InGaZnO4 (P2/m, #10), nitrogen incorporated on the oxygen sublattice, cation-ordered cell, O site with 3 In + 1 Zn neighbours and average bond length 2.12 Å, M = 0 μB at charge +5, M = 1 μB at charge +4
functional: DD-r²SCAN
remark: it has rearranged away from the named sites; an unsure charge correction; such barriers missed their lab check, and real ones can be far lower
electron capture barrier from Marcus theory (initial charge state +5): 0.54 eV
classical activation energy for hole capture at charge +4, from the CC diagram: 0.16 eV
Marcus hole-capture barrier, q = +4: 0.16 eV

amorphous In-Ga-Zn oxide (In:Ga:Zn = 1:1:4), Zn atom (neighbours O at 1.96, 1.98, 1.99 and 2.01 Å; nearest metal Zn at 2.89 Å; 2.5 Å from the defect) at interstitial H (charge +1; as a hydroxyl; nearest metals Zn at 2.3 Å, Zn at 2.5 Å, Zn at 2.5 Å, In at 2.6 Å and Ga at 2.7 Å)
functional: HSE06 ΔSCF on r²SCAN geometries
remark: not checked against measurements; a learned potential made the glass; without the cell's charged background, about 0.2 eV higher per unit of positive charge
Zn 2p XPS binding energy shift vs. the mean over Zn atoms in the defect-free film: 0.40 eV

wurtzite-type GaN with beryllium substituted on 8.33% and zirconium on 8.33% of the cation sites, zero external stress, random alloy modelled by one Ga40Be4Zr4N48 SQS, no domain walls
functional: PBEsol
remark: the same calculation in r2SCAN+rVV10 missed its lab check
piezoelectric coefficient d33: 4.4 pm/V
piezoelectric coefficient d31: -2.0 pm/V
piezoelectric coefficient d15: -3.4 pm/V
substrate-clamped piezoelectric response d33,f along c: 3.09 pm/V

the gas-phase ion-pair formation e⁻ + BMe3(AsH3) → BMe2(AsH3)⁺ + CH3⁻ + e⁻
functional: ωB97M-V//ωB97X-D3(BJ)
remark: not checked against measurements
thermodynamic threshold energy at 0 K: 9.32 eV

an adatom of Sb on free-standing monolayer PdSe2 (pentagonal)
functional: HSE06
remark: a hybrid suits the metal reservoir poorly; not checked against measurements
formation energy in the neutral charge state (μ_Sb from bulk Sb): 1.07 eV

reaction cod* + O* → cyclo[CCH2CH2CHCHCH2CH2CH]* + OH* on Ir(211), cod: 1,5-cyclooctadiene
functional: optB88-vdW//rev-vdW-DF2
remark: not checked against measurements
reaction energy with each species adsorbed separately: 0.00 eV

single He atom on a pristine freestanding 1H-MoS2 monolayer
functional: rev-vdW-DF2 on r²SCAN+rVV10 geometries
remark: r2SCAN+rVV10 missed its lab check on the few such cases measured; partly strain, at r2SCAN+rVV10's lattice constant
relative energy of the membrane-crossing TS (free gas + sheet = 0): 5.35 eV
penetration barrier relative to the physisorption minimum: 5.37 eV

N on O's site in amorphous Ga-Zn oxide (Ga:Zn = 2:1), at an O site originally bonded to Ga at 1.85 Å, Ga at 2.03 Å, Zn at 2.12 Å, Zn at 2.15 Å, Fermi level at the conduction band minimum, against ½N2 and ½O2
functional: r2SCAN
remark: a learned potential made the glass; not checked against measurements, and a related check on crystals missed; one site in one model; includes a lasting rearrangement of the glass
energy required to form the defect in charge state +1: 5.48 eV

β-Si3N4(0001) surface with 6.0 NH2/nm² and 6.0 NH/nm², reaction N-H* + SiMe(NMe2)3 → N-SiMe(NMe2)2* + HNMe2 (first ligand exchange), surface cell area 1.50 nm²
functional: r²SCAN+rVV10
TS distance between the H and N atoms that become bonded: 1.04 angstrom
TS distance between the Si and N atoms that become bonded: 2.48 angstrom
d(N–H) at the TS (bond cleaved): 1.96 angstrom
d(Si–N) at the TS (bond cleaved): 1.89 angstrom
lower bound on the size of the imaginary frequency along the reaction coordinate at the TS: 112 cm-1

amorphous TiO2 surface with an OH density of 4.1 nm⁻², trichloro(cyclopentadienyl)hafnium adsorbed, surface cell area 1.46 nm², p = 10 Pa
functional: transition-state theory on optB88-vdW//r²SCAN+rVV10
remark: not checked against measurements; one patch of a glass that a learned potential made
log10 of the equilibrium fractional coverage by the intact molecule at 250 °C, ignoring reactions: -0.3

two-atom system of uncharged I and Bi in free space, lowest potential curve found, separated-atom asymptote set to zero
functional: scalar-relativistic PBE0
remark: not checked against measurements; lacks spin-orbit coupling, which matters here
energy relative to the separated atoms at R = 2 Å: 5.818 eV
energy relative to the separated atoms at R = 2.2 Å: 0.912 eV
energy relative to the separated atoms at R = 2.4 Å: -1.334 eV
energy relative to the separated atoms at R = 2.6 Å: -2.198 eV

HfZrO4 (Pc, #7), silicon-oxygen pair (Si_{Hf}–O_{i}), ordered alloy, lowest-energy configuration for each charge state
functional: r2SCAN
remark: not checked against measurements
relaxation volume at charge -2, Fermi level at the top of the valence band: 7.8 Å³
relaxation volume of the defect with charge -2, electron chemical potential at the CBM: 3.6 Å³
∂E^f/∂ε_biax, (001) plane, tensile ε > 0, q = -2, EF = VBM: 14 meV/%
dE_f/dε (uniaxial stress ∥ [100], tensile ε > 0, q = -2, EF = E_VBM): 11 meV/%

hydroxyl-covered α-Al2O3(0001) surface bearing 15.3 bridging OH groups nm⁻², reaction O-H* + Zr(NMe2)4 → O-Zr(NMe2)3* + HNMe2 (first ligand exchange), surface cell area 1.37 nm²
functional: ωB97M-V//r²SCAN+rVV10
remark: not checked against measurements; includes a rearrangement after desorption
energy of desorption of the gaseous product: -0.06 eV

MoSi2 (I4/mmm, #139), C11b crystal, stretched in the [110] direction, cell otherwise free to relax
functional: r2SCAN
remark: past the first instability in r2SCAN
volumetric strain at a tensile strain of 27.5%: 22.3 %

HfO2 (polar orthorhombic Pca2₁) doped with Mg on 3.12% of the cation sublattice and charge-balanced by vacancies on 1.56% of O sites, one Hf31MgO63 quasi-random supercell as a single-domain (111) film, equibiaxial strain of -3%, Voigt axes set with 1 on the long axis and 3 on the polarization vector counted from the fluorite structure
functional: r²SCAN+rVV10
remark: not checked against measurements
elastic stiffness C44: 95 GPa
elastic stiffness C55: 101 GPa
elastic stiffness C66: 139 GPa

gas-phase reaction e + SiN → Si⁺ + N + 2e, parent molecule: silicon mononitride
functional: PBE0-D3(BJ)//ωB97X-D3(BJ)
remark: not checked against measurements
thermodynamic threshold energy at 0 K: 12.60 eV